Computed values

Within HSE03, the Mg3YSc3 (0001) surface [P6_3/m] (10.5 Å thin film) is found to have a theoretical band gap of 0.00 eV. MgSc2O [R3m] was studied in HSE06, where its theoretical band gap equals 0.00 eV. Within optB88-vdW, the Rb5H3Cl2 (100) surface [C2/m] (12.5 Å thin film) is found to have a theoretical band gap of 2.80 eV. A (10-10) film of La3Pd6Zn2Al (~10 Å thick, indexed on the ordered crystal's axes, outermost La replaced by Sc) was studied in HSE06, where its theoretical band gap equals 0.00 eV. Within evGW@r2SCAN, Li2Sr2AsP [Pmc2_1] is found to have a theoretical band gap of 2.17 eV. Within N12-SX, BaSr [I41/amd] is found to have a theoretical band gap of 0.00 eV. Within HSE06, the NaLiZnTe2 (11-20) surface [P3m1] (6.6 Å thin film) is found to have a theoretical band gap of 2.70 eV. the Zn2SnGeAs4 (100) surface [I-4] (14.4 Å thin film) was studied in HSEsol, where its theoretical band gap equals 0.85 eV. Al2BP2As [P3m1] was studied in TM, where its theoretical band gap equals 1.07 eV. the scandium(III) telluride (11-20) surface [R-3] (10.6 Å thin film) was studied in EV93, where its theoretical band gap equals 0.72 eV. A (0001) film of Au3Cu (approximately 12 Å in thickness, {0001}-oriented in the parent hexagonal frame, silver in place of the outermost gold) was studied in r2SCAN, where its theoretical band gap equals 0.00 eV. TiPd3Zn2 [P4/mmm] was studied in r2SCAN, where its theoretical band gap equals 0.00 eV. Within OFR2, the MoRuGe4 (100) surface [P2_1/m] (6.3 Å thin film) is found to have a theoretical band gap of 0.00 eV. HfPdCu [P4/mmm] was studied in LDA, where its theoretical band gap equals 0.00 eV. The (100) surface of InGaPSb [Pmm2] (10.5 Å film) was studied in HSE06, where its theoretical band gap equals 0.98 eV. the RbK2PtO4 (100) surface [I-4m2] (9.5 Å thin film) was studied in HSE06, where its theoretical band gap equals 0.00 eV.